DFT results

r2SCANh run on Cu16ZnGa15Se16S15I (space group #1), treated as non-magnetic finished: heat of formation = -0.67 eV atom⁻¹
r2SCAN+rVV10 run on CaY2Te4 (space group #14), treated as non-magnetic finished: heat of formation = -1.62 eV atom⁻¹
r2SCAN meta-GGA run on Cu2ZnSnSe2S2 (space group #42) finished: heat of formation = -0.52 eV atom⁻¹
RPBE run on manganese mononitride(001) surface (space group #75) finished: hydrogen adsorption energy calculated with the RPBE functional = -0.79 eV, ΔE_OH* (RPBE) = 0.38 eV, E_ads(H) − E_ads(OH) (RPBE) = -1.16 eV
r2SCAN meta-GGA run on Ca3Mo2O7 (space group #36) finished: largest atomic magnetic moment = 0.87 Bohr magnetons, saturation magnetic polarisation J_s = 0.00 T, lowest energy among non-FM spin configurations, referenced to FM = -117 meV per magnetic atom
GGA-PBEsol run on Mg3V4Ru8Ge (space group #221) finished: cell volume per atom = 13.5 Å³/atom
r2SCAN meta-GGA run on ordered PdSb0.5AsP0.5(010) surface (space group #29) finished: r2SCAN E_ads(H2S, molecular) = -0.15 eV
r2SCAN meta-GGA run on NiZnSb (space group Pnma) finished: heat of formation = -0.13 eV atom⁻¹
r2SCAN+rVV10 run on ordered Zr0.5Ti0.5Te2(100) surface (space group #10) finished: specific surface energy = 0.18 J/m²
GGA-PBEsol run on VMo(310) surface (space group #221) finished: work function = 3.96 eV
r2SCAN meta-GGA run on TaW10Mo3As (space group #99) finished: heat of formation = -0.05 eV atom⁻¹
HSE06 hybrid DFT run on ZnMoS4 (space group #82) finished: computed energy band gap = 1.02 eV